formula  space group  system  method  remark  result  observed
Cr3Pt5  P4/mmm  -  PET-OMat-S (machine-learned potential)  doubtful: it relaxed to a cell whose proportions differ from the given one's by over 8%  softest optical mode frequency at q = 0 (negative if unstable) 42.44 cm-1  -
Rb2CdGeO4  I-4  -  hybrid DFT (HSE06)  -  computed E_g^dir 4.101 eV  -
CrAg5  Cmmm  UUD spin structure  DFT (r2SCAN)  -  magnetization M 0.26 μB/atom  -
PbCd3S4  Pm  -  DFT (PBEsol)  -  computed bandgap 0.89 eV  -
IrNiSi  P4/nmm  -  DFT (PBEsol)  -  second-order elastic constant C33 429.2 GPa; second-order elastic constant C44 71.13 GPa; ν_VRH 0.369; longitudinal wave speed c_L in a polycrystal 5.364 km/s; transverse acoustic velocity v_T in polycrystalline form 2.444 km/s; elastic Debye temperature θ_D 356.4 K  -
Ga4AlAsP4  Imm2  +4.5% [100]/[010] shear strain  DFT (PBEsol)  -  m_h* (harmonic average over directions) 0.210 m_0; strain energy 4.530 meV/atom; stress in shear 1.558 GPa  -
iridium dioxide  R-3m  -  HSE06+D3(BJ)  -  computed bandgap 0.00 eV  IrO2 (rutile, P42/mnm): band gap = 0 eV (metallic, no gap)
MoPt2Cd  P4/mmm  -  PET-OMat-S (machine-learned potential)  -  bulk modulus K 172 GPa  -
BaBi2Al2O7  R32  -3% uniaxial strain along [0001]  PBEsol+D3(BJ)  -  computed E_g^dir 3.329 eV  -
Ga6AlN3As4  Imm2  +1.12% [010]/[001] shear strain  hybrid DFT (HSE06)  -  computed E_g^dir 0.417 eV  -
Ir6ZnAl5  Cmmm  -  hybrid DFT (HSE06)  doubtful: it includes the strain energy of another functional's geometry  enthalpy of formation -1.09 eV per atom  -
InGaSb2  P3m1  -  hybrid DFT (HSE06)  -  volume per atom 31.9 Å^3/atom  -
BaSrAl4S8  C222  -2% (100) biaxial strain  hybrid DFT (HSE06)  -  d_max from Sr to its first coordination shell 3.159 Å; relative change in the (100) interplanar spacing 0.672 %  -
LaY3Ag2  P4/mmm  -  hybrid DFT (HSE06)  -  bulk modulus K 46 GPa  -
Co2C  Pnnm  -2.25% uniaxial strain along [100]  WC  doubtful: the average over energy may be far from the value at the Fermi level itself, and can even change the other way  density of states within about 0.2 eV of the Fermi energy 0.890 states/eV per atom  -
Ir3Co4  Immm  at 6 gigapascals  DFT-LDA  -  magnetization M 0.33 μB/atom  -